DFT results

compound & symmetry & case & theory & remark & result & measured \\
\hline
H$_2$CuSeO$_5$ & P$\bar{1}$, triclinic & neutral O vacancy (site 5 of 5), 36-atom cell & r2SCANh & - & computed occupied-unoccupied gap 2.346 eV; net spin magnetisation per cell 4 μ_B; maximum spin magnetic moment on a single atom 0.788 μ_B & - \\
ε-Fe$_3$C & - & - & r²SCAN & - & unit cell dimension a 4.665 Å; c-axis length 4.320 Å & a = 4.77, c = 4.35 Å (ε) \\
Cu$_2$Ir$_5$ & Immm, orthorhombic & - & MS-B86bl & - & density of states within about 0.4 eV of the Fermi energy 0.941 states/eV per atom & - \\
PtN2 & Pa-3 & Cr substituting for Pt, 1 in 8 & r2SCAN+SOC & doubtful: the moment doesn't fit the electron count, so bands are partly filled on this k-mesh & computed largest eigenvalue gap in the neighborhood of the Fermi level 0.998 eV; computed occupied-unoccupied gap 0.000 eV & - \\
Sn$_3$InAg$_{12}$ & P4/mmm, tetragonal & neutral Ag vacancy (site 3 of 5), 32-atom cell, from the pure elements & PBEsol & - & ΔE$_f$ 0.7 eV & - \\
RhFeNb$_6$ & Pm$\bar{3}$, cubic & neutral Nb-on-Rh antisite defect, 32-atom cell & r²SCAN & - & density of states within about 0.4 eV of the Fermi energy 0.804 states/eV per atom & - \\
Pb$_5$Mg$_2$Se$_7$ & P$\bar{1}$, triclinic & neutral Se vacancy (site 1 of 4), 28-atom cell & HISS+SOC & - & computed largest eigenvalue gap in the neighborhood of the Fermi level 0.459 eV; computed occupied-unoccupied gap 0.459 eV & - \\
Mg5Zn4Al4 & P-1 & - & PBEsol & - & density of states within about 0.4 eV of the Fermi energy 0.395 states/eV per atom & - \\
ZnTi$_6$As$_2$ & P$\bar{6}$2m, hexagonal & (10$\bar{1}$0) slab, 11.9 Å film & HSE12s & - & computed E$_g$ 0.0 eV & - \\
AlB2-type UB$_2$ & - & - & rMS-RPBEl & - & density of states within about 0.4 eV of the Fermi energy 0.962 states/eV per atom & - \\
Ni$_4$YMg & F$\bar{4}$3m, cubic & - & PBEsol & - & density of states within about 0.4 eV of the Fermi energy 0.848 states/eV per atom & - \\
Bi$_2$AgO$_3$F & P2$_1$/m, monoclinic & (010) slab, 8.9 Å film & PBEsol & - & γ$_{surf}$ 0.4 J m⁻² & - \\
Hf$_4$SSe$_6$Te & Cm, monoclinic & - & rVV10 & - & volume 26 Å3/atom & - \\
NdBr3 & Cmcm & - & r2SCAN+D3(BJ) & doubtful: differences from other cells or methods may come from unequal k-meshes, smearings or other settings & harmonic mean of the directional hole effective masses 0.727 m₀ & - \\
Co4P4Te3Se & Pc & - & r²SCAN & - & harmonic mean of the directional hole effective masses 0.512 m₀; Hill-averaged shear modulus G$_H$ 99.43 GPa; Young's modulus (Voigt–Reuss–Hill average) 234.8 GPa; enthalpy of mixing ΔH$_{mix}$ from the Pbca end members CoPSe and CoPTe 17.93 meV atom⁻¹; Poisson's ratio (Hill) 0.181; aggregate compressional wave velocity V$_P$ 6.067 km s⁻¹ & - \\
Ga2Al2As3Sb & Cmm2 & Si substituting for As (site 1 of 2), 1 in 12 & HSE06 & - & computed largest eigenvalue gap in the neighborhood of the Fermi level 1.009 eV; computed occupied-unoccupied gap 0.000 eV & - \\
Ga$_2$Zr$_2$La & I4/mmm, tetragonal & (100) slab, 8.5 Å film & HSE06 & - & computed E$_g$ 0.0 eV & - \\
GdP & - & (001) film, about 8 Å thick, with La for the outermost Gd & r²SCAN & - & magnetic moment per atom 1.2 Bohr magnetons per atom & - \\
Al$_3$Ga$_2$CuY$_3$ & P$\bar{6}$2m, hexagonal & (10$\bar{1}$0) slab, 12.0 Å film & HSE06 & - & work function φ 3.3 eV & - \\
SnGe$_8$Si$_3$ & P3m1, trigonal & P-for-Ge substitution (site 1 of 8), 1 in 32 & PBEsol & - & substitution energy E$_{sub}$ 0.3 eV & - \\
In5Ga2As7 & R3m & neutral Ga vacancy (site 2 of 2), 42-atom cell & HSE06 & doubtful: the moment doesn't fit the electron count, so bands are partly filled on this k-mesh & computed occupied-unoccupied gap 0.000 eV; net spin magnetisation per cell 1.5 μ_B; maximum spin magnetic moment on a single atom 0.231 μ_B & - \\
Ag$_2$Rb$_2$SeTe & P$\bar{6}$m2, hexagonal & Pt-for-Ag substitution (next to 3 Te), 1 in 8 & AM05 & doubtful: it includes the strain energy of another functional's geometry & substitution energy E$_{sub}$ 0.8 eV & - \\
Hf3ZrMo2Ge4 & Amm2 & - & PET-OMat-S (machine-learned potential) & - & volume 18 Å3/atom & - \\
Al$_4$PdY$_5$ & P4/mmm, tetragonal & (110) slab, 10.0 Å film & r²SCAN & - & density of states within about 0.2 eV of the Fermi energy 0.600 states/eV per atom & - \\
Al$_3$In$_2$P$_3$As$_2$ & Imm2, orthorhombic & - & r²SCAN & - & unit cell dimension a 4.031 Å; lattice parameter b 4.051 Å; c-axis length 28.68 Å & - \\
Cd$_7$Se$_3$Te$_4$ & P1, triclinic & As-for-Te substitution (site 2 of 4), 1 in 8 & PBEsol & - & substitution energy E$_{sub}$ 1.4 eV & - \\
Mo$_5$Sb$_4$ & I4/m, tetragonal & - & r²SCAN & - & unit cell dimension a 10.15 Å; c-axis length 3.454 Å & - \\
SnPt$_2$Y & P6$_3$/mmc, hexagonal & (10$\bar{1}$0) slab, 3.9 Å film & SevenNet-l3i5 (machine-learned potential) & - & γ$_{surf}$ 1.6 J m⁻² & - \\
PdCu$_3$Co$_{12}$ & P$\bar{6}$m2, hexagonal & - & EAM (force field) & - & C44 53.71 GPa; highest Γ-point phonon frequency of the simulation cell 307.9 cm^-1; enthalpy of mixing ΔH$_{mix}$ from the P$\bar{6}$m2 end members Co$_3$Cu and Co$_3$Pd -3.289 meV atom⁻¹; Poisson's ratio (Hill) 0.340; aggregate compressional wave velocity V$_P$ 5.208 km s⁻¹; v$_t$ (polycrystal) 2.562 km s⁻¹ & - \\
CaRu2O6 & P-31m & (11-20) surface, 7.8 Å film & PBEsol+DMFT & - & max. long-lived d moment (PM state) 0.539 μ_B; largest unscreened (instantaneous) d-shell local moment 1.703 μ_B; quasiparticle mass enhancement factor m*/m$_b$ 1.456 & - \\
Fr2AgBiCl6 & Fm-3m & Mg substituting for Bi, 1 in 4 & r²SCAN & - & computed largest eigenvalue gap in the neighborhood of the Fermi level 2.183 eV; computed occupied-unoccupied gap 0.000 eV & - \\
SiBiTe3 & R-3 & sheet, 3 layers & r2SCAN+D3(BJ) & - & cleaving energy 0.3 J m⁻² & - \\